First-principles data

amorphous Al2O3 with 7.2 OH/nm², Mo(CO)6 adsorbed on a full inhibitor layer of (dimethylamino)dimethyl(octyl)silane (bound by SiMe2(nOct)(NMe2) + H* → SiC10H23* + C2H7N; 2.7 per nm²), A = 1.11 nm² per cell / r2SCAN+rVV10 (remark: one patch of a glass that a learned potential made; the slab has a lower form) / nearest-neighbour distance from the molecule's C to inhibitor H 2.72 angstrom / elevation of the precursor's Mo above the highest non-hydrogen atom of the undisturbed layer -2.4 angstrom / net QTAIM (Bader) charge of the adsorbed species -0.05 e
pristine TiN(100), bis(ethylcyclopentadienyl)ruthenium adsorbed on a full inhibitor layer of isopropanol (bound by iPrOH → C3H7O* + ½ H2; 5.0 per nm²), less one molecule per cell,, A = 1.78 nm² per cell / r2SCAN+rVV10 / nearest-neighbour distance from the molecule's C to inhibitor H 2.55 angstrom / elevation of the precursor's Ru above the highest non-hydrogen atom of the undisturbed layer 3.1 angstrom / net QTAIM (Bader) charge of the adsorbed species 0.00 e
amorphous SiO2 with 4.1 OH/nm², tetrakis(tert-butoxo)hafnium adsorbed on a full inhibitor layer of bis(dimethylamino)dimethylsilane (bound by SiMe2(NMe2)2 + H* → SiC4H12N* + C2H7N; 2.1 per nm²), A = 1.45 nm² per cell / r2SCAN+rVV10 (remark: crowded by its periodic images; one patch of a glass that a learned potential made; the slab has a lower form) / nearest-neighbour distance from the molecule's C to inhibitor H 2.79 angstrom / elevation of the precursor's Hf above the highest non-hydrogen atom of the undisturbed layer 2.9 angstrom / net QTAIM (Bader) charge of the adsorbed species 0.00 e
clean Mo(110) surface, tricarbonyl(trimethylenemethane)ruthenium adsorbed on a full inhibitor layer of 3-hexyne (bound by hexyne → C6H9* + ½ H2; 3.3 per nm²), A = 1.54 nm² per cell / r2SCAN+rVV10 / nearest-neighbour distance from the molecule's C to inhibitor H 2.73 angstrom / elevation of the precursor's Ru above the highest non-hydrogen atom of the undisturbed layer 3.2 angstrom / net QTAIM (Bader) charge of the adsorbed species -0.01 e